PBEsol predicts that AlCu2Sc3 in P4/mmm has an electronic density of states near the Fermi level (within about 0.4 eV) of 0.750 states/eV per atom.
PBEsol predicts that a neutral platinum-site vacancy (V_Pt) in Co3Pt in I4/mmm (32-atom cell) (remark: doubtful: it relaxed to a cell whose proportions differ from the given one's by over 8%) has an electronic density of states near the Fermi level (within about 0.4 eV) of 1.157 states/eV per atom, a spin polarisation in the vicinity of the Fermi level of -62.11 %, a total magnetic moment per cell of 44.22 Bohr magnetons and a largest atomic spin magnetic moment of 1.821 Bohr magnetons.